- Li4SnO4 [I4/m, No. 87]: GGA-PBE enthalpy of formation -1.74 eV per atom
- Hg2AsCl [P3m1, No. 156]: PET-MAD-S 1.6 (machine-learned potential) enthalpy of formation -0.23 eV per atom
- ordered IrGe0.125Si0.875 [Cm, No. 8]: r2SCAN meta-GGA (remark: doubtful: it includes the strain energy of another functional's geometry) enthalpy of formation -0.68 eV per atom
- Sn3SSe5 [P3m1]: GGA-PBE (remark: doubtful: it includes the strain energy of another functional's geometry) enthalpy of formation -0.31 eV per atom